bare β-Si3N4(0001), band of the N-C stretch of CH3 bonded to N (mixed with the rock of CH3 bonded to C; the higher in wavenumber of 2 such; one mode per cell) at the reacting site after the step Hf(NEtMe)4 → Hf(NEtMe)3* + NEtMe*, 1.5 nm² cell; PBEsol (remark: not checked against measurements; the product may have lower forms; rough, from few k-points); in-plane infrared intensity Ix + Iy per cell: 100 km/mol
the reaction Ru(cyclo[CCHCHCHCHCH])(tmm)* → Ru(tmm)* + cyclo[CCHCHCHCHCH]* on Ru(0001), tmm: trimethylenemethane; r²SCAN+rVV10//rev-vdW-DF2 (remark: this method puts whole depositions too far uphill); ΔE_rxn (species adsorbed separately): 0.65 eV
SiO2 in non-crystalline form, reaction Si-O + HBr → Si-Br + H-O of one molecule with one Si-O bond, lowest identified by screening such bonds; PBE0-D3(BJ) on r²SCAN+rVV10 geometries (remark: the same calculation in r2SCAN+rVV10 missed its lab check on reaction energies; a learned potential made the glass); reaction energy ΔE referenced to the isolated molecule and the bare glass, negative if favorable: -0.43 eV
adsorbate-free Mo(110), surface Mo atom (bonded to 10 Mo, and to Al of the adsorbate; 0.1 Å below the adsorbate-free surface's top heavy atom) beside intact adsorbed AlCl3, surface coverage 0.89 nm⁻²; RPBE ΔSCF on r²SCAN+rVV10 geometries (remark: its lab check passed, but had no case like this; at best metastable, as a reacted form is lower); Mo 3d5/2 core-level binding energy relative to EF (calibrated against one experimental peak): 227.42 eV; XPS chemical shift of Mo 3d5/2 from the substrate component: -0.48 eV
a-InGaZnO4 model prepared by cooling at 270 K/ps, In atom (bonded to 6 O at 2.02 to 2.45 Å), pristine structure from quench run 3; r²SCAN with semicore states (remark: such values missed their lab check, which had only other elements; a learned potential made the glass); C_Q(¹¹⁵In): 376 MHz
monoclinic arsenic triselenide [C2/m], point defect Y_As, 4i lattice site bonded to 6 Se, mean bond length 2.68 Å, formation energies referenced to the elements in their standard phases; rev-vdW-DF2 with HSE06 band edges (remark: not checked against measurements); defect formation energy at mid-gap: -4.12 eV; favoured charge state with the Fermi energy at the middle of the band gap: 0.00 e
clean (111) surface of platinum, one impact of a neutral 6.8 eV Xe atom, 45° off normal, 0 K slab, initial line of flight 1.59 and 1.69 Å from two Pt atoms of the top layer, depth z positive into the slab from the outermost host atom; r²SCAN molecular dynamics (remark: one trajectory, not a mean); depth of the incident particle at 113.7 fs: -1.90 Å; depth of the incident particle at 136.4 fs: -1.83 Å; depth of the incident particle at 193.3 fs: -2.31 Å; depth of the incident particle at 246.8 fs: -3.06 Å; depth of the incident particle at 299.8 fs: -3.82 Å; depth of the incident particle at 353.2 fs: -4.58 Å
tetragonal rutile tin dioxide, point defect Zn_Sn; DD-RSH-CAM; nearest-neighbour Zn–O distance, charge state -2: 2.11 Å; off-center displacement of Zn (charge state -2): 0.01 Å